Simulation summary

crystal, space group, system, method, result
Hf2CoPb, P4/nmm, -, r2SCAN, E_form -0.13 eV/atom
LiCuCdSiSe4, P2_1/c, -, r²SCAN+rVV10, density ρ 4.59 g/cm3; energy relative to the most stable decomposition products 48 meV/atom; E_coh per atom 3.50 eV/atom
ZrSnN2, R3m, -, HSE06, computed smallest direct gap 2.50 eV; computed Eg (with SOC) 1.71 eV; density ρ 5.94 g/cm3; energy relative to the most stable decomposition products 351 meV/atom
Mo2TcGe3Si3, Cmme, hydrogen interstitial, r2SCAN, binding energy (BE) of one additional H atom -1.33 eV; relaxation volume of one H interstitial 6.8 Å^3; change in total magnetic moment of the cell on adding one H atom 0.00 μB